First-principles data

- SnO₂ (space group #137): DFT (PBE) (remark: doubtful) ε(0) 112; vs experiment: SnO2 (cassiterite, P42/mnm): static permittivity = 14 (natural mineral, dielectric-liquid separation method)
- K2BiSbO6 (space group R3), -3% biaxial strain in the (10-10) plane: MACE-MPA-0 (machine-learned potential) energy relative to the unstrained structure 10.13 meV per atom, average of the two in-plane principal stresses (tension taken as positive) -3.294 GPa
- Ga₆Al₂TeSe₇ (space group #156), biaxial ε∥ = -1%, (101̄0) plane: PBE+D3(BJ) me* 0.36 m₀
- MgZn₅Se₃Te₃ (space group #156), sheared by +3.38% between the [112̄0] and [0001] axes: DFT (PBEsol) avg. NN distance rNN 2.499 Å, shortest Se–neighbor distance in the first coordination shell 2.438 Å, maximum first-shell Se–neighbour separation r_max 2.559 Å
- CaAl2ZrO6 (space group R32): DFT (PBE) (remark: doubtful) me* 1.41 m₀
- MnFePd₃Ni₃ (space group #115), +1% axial strain along [110] at fixed cross-section: DFT (PBE) avg. NN distance rNN 2.629 Å, shortest Ni–neighbor distance in the first coordination shell 2.622 Å, maximum first-shell Ni–neighbour separation r_max 2.684 Å
- InN (space group #216): DFT (PBE) polycrystalline shear wave velocity 2.798 km s⁻¹, elastic Debye temperature θD 367.4 K; vs experiment: InN (P63mc): Debye temperature = 660 K (calorimetric, fit over narrow temperature range, heat capacity Debye fit)
- Zn₄SSe₃ (space group #8): PBE0@PBE calculated band-gap energy 3.0 eV
- Ti₂ZrMoC₄ (space group #12): MACE-MPA-0 (machine-learned potential) lowest optical-branch frequency at the BZ center (negative for an imaginary mode) 87.44 cm-1
- HfSiSe (space group #129), in the unit cell of HfSiS: DFT (PBEsol) (remark: doubtful: differences from other cells or methods may come from unequal k-meshes, smearings or other settings; without LO-TO splitting) highest phonon wavenumber at q = 0 (without LO–TO splitting) 384 cm-1
- TiWAl₄ (space group #22): DFT (PBE) a-axis lattice constant 5.022 Å, b-axis length 8.394 Å, c 9.113 Å, mass per unit volume 5.872 g/cm^3, avg. NN distance rNN 2.689 Å
- HfSiO4 (space group I41md): r2SCAN meta-GGA (remark: doubtful: the result may have an error that comes from the set-up or the analysis) me* 0.79 m₀
- Si₆C₅Ge (space group #156), at a pressure of 1.5 GPa: rev-vdW-DF2 a-axis lattice constant 3.052 Å, c 18.00 Å, mass per unit volume 3.445 g/cm^3, avg. NN distance rNN 1.929 Å, shortest C–neighbor distance in the first coordination shell 1.873 Å, maximum first-shell C–neighbour separation r_max 1.906 Å
- MgHfOs₂C₄ (space group #99): DFT (PBE) average DOS within approximately ±0.2 eV of the Fermi level 0.499 states/eV per atom
- wurtzite InP (space group #186): RPBE energy difference ΔE with respect to the zincblende phase 5.88 meV per atom
- GeSi₁₁ (space group #25), +3% uniaxial deformation along [010]: HSE06 hybrid DFT calculated band-gap energy 0.8 eV
- CoNiIn₂ (space group #123): DFT-LDA average DOS within approximately ±0.2 eV of the Fermi level 0.623 states/eV per atom, avg. Fermi velocity vF 4.159 10⁵ m/s, spin polarization around the Fermi energy -5.37 %, maximum spin magnetic moment on a single atom 0.466 μB
- K₂WAgBr₆ (space group #225): PET-OMat-S (machine-learned potential) mean atomic volume 32 Å³ per atom
- Cd2AsI (space group P3m1): PET-OMat-S+D3(BJ) (machine-learned potential) elastic constant C44 3.76 GPa, Poisson's ratio from the Hill-averaged bulk and shear moduli 0.357, vL (polycrystal) 2.711 km s⁻¹, polycrystalline shear wave velocity 1.280 km s⁻¹, elastic Debye temperature θD 133.3 K
- Ca₂F₃Cl (space group #160): SevenNet-0 (machine-learned potential) mean atomic volume 17 Å³ per atom
- YGaN₂ (space group #166): DFT (PBEsol) mean atomic volume 12 Å³ per atom
- CdSnSiGeO7 (space group P1), -2.4% uniaxial strain along [010]: DFT (PBEsol) energy relative to the unstrained structure 2.829 meV per atom, σ_uniaxial (tensile > 0) -2.829 GPa
- VPtS₄ (space group #10): PBE+D3(BJ) formation energy from the elements -0.6 eV/atom
- Li2Mg3As2Se (space group P4/mmm): DFT-LDA (remark: doubtful: it includes the strain energy of another functional's geometry) formation energy from the elements -0.7 eV/atom
- Ge₂BiGaTe₅ (space group #156), P3m1 configuration, 30% heteroatomic pairs: optB86b-vdW (remark: doubtful: it includes the strain energy of another functional's geometry) E_rel (reference: P3m1 ordering, 20% unlike pairs) 1.442 meV per atom
- InGaAl₂O₆ (space group #146), biaxial ε∥ = -1.2%, (0001) plane: PBE+D3(BJ) mean atomic volume 10 Å³ per atom
- In5Ga3 (space group C2/m): DFT (PBEsol) total density of states (TDOS) at EF 0.417 states/eV per atom
- Ag₂CuIn (space group #156), at a pressure of 6 GPa: DFT (PBEsol) average DOS within approximately ±0.4 eV of the Fermi level 0.290 states/eV per atom
- rhombohedral BiFeO₃, at a pressure of 2.5 GPa: DFT (PBE) volume change -2.465 %
- TaWAl₆ (space group #12): DFT (PBEsol) mass per unit volume 7.170 g/cm^3, avg. NN distance rNN 2.687 Å, a-axis lattice constant 9.188 Å, b-axis length 3.856 Å, c 7.553 Å, β (conventional cell) 114.3 °
- TaWCN (space group #8), +3% uniaxial deformation along [010]: DFT (PBEsol) a-axis lattice constant 7.559 Å, b-axis length 3.008 Å, c 5.013 Å, mass per unit volume 15.16 g/cm^3, avg. NN distance rNN 2.181 Å, shortest W–neighbor distance in the first coordination shell 2.194 Å
- HfVSe4 (space group P2/m), +1.5% biaxial strain in the (100) plane, other dimensions held: DFT (PBEsol) maximum spin magnetic moment on a single atom 1.589 μB